DFT results

At the DFT-r2SCAN level, a neutral vacant selenium site (Vac_Se) in silicon(IV) selenide [I-42d] shows an energy of a vacancy of the most electronegative element of 2.24 eV and a change of the net moment by a vacancy of 0.00 μB.